r2SCAN+rVV10 run on Mg2Rh2Al (100) (P4/mbm), 6.3 Å thick layer (remark: doubtful: it includes the strain energy of another functional's geometry) finished: surface energy per unit area = 2.1 J/m2
r²SCAN run on Ta5Ti2C7 (R-3m), Si atom occupying a C lattice site (site 1 of 4), with 14.3% silicon finished: average DOS within approximately ±0.4 eV of the Fermi level = 0.349 states/eV per atom
HSE06 run on Y3PdIn5 (P31m), neutral In vacancy (12-fold site), 27-atom cell, chemical potentials of the pure elements (remark: doubtful: it includes the strain energy of another functional's geometry) finished: E_f = 1.8 eV
r²SCAN run on LaAg2Zn2 (100) (I4/mmm), 4.3 Å thick layer finished: surface energy per unit area = 1.0 J/m2
HSE06 run on K2Hg2SO3Cl4 (P21/m) finished: formation energy = -1.3 eV atom⁻¹
vdW-DF2 run on Hf2Mo3Ge4 (100) (P21/c), 12.8 Å thick layer (remark: doubtful: it includes the strain energy of another functional's geometry) finished: surface energy per unit area = 1.0 J/m2
BEEF-vdW run on SrNiF4, (010) film, thickness t ≈ 7 Å (ordered-cell indices) (remark: not the ground state) finished: ionization potential = 6.3 eV
MACE-MPA-0 (machine-learned potential) run on ScIn3Ga4O12 (C2/m) finished: isotropic aggregate VS = 3.424 km s⁻¹, Debye temperature from elastic constants = 500.1 K
r²SCAN run on C14 YOs2 (P63/mmc), Ca substituting for Y, 25% Ca (remark: doubtful) finished: lattice parameter c = 8.897 Å
GGA-PBEsol run on V4N3, (100) film, about 8 Å thick, with Cr for the outermost V (remark: doubtful) finished: average DOS within approximately ±0.2 eV of the Fermi level = 0.825 states/eV per atom, DOS spin polarization near EF = -6.67 %, maximum atom-resolved spin moment = 1.536 μB
PBEsol+U run on CaCoF4 (001) (I41/a), 10.9 Å thick layer finished: net spin moment = 0.5 μB per atom
GGA-PBEsol run on La3CuO6 (P2/m), (110) surface, 9.5 Å film finished: calculated minimum vertical band gap = 0.727 eV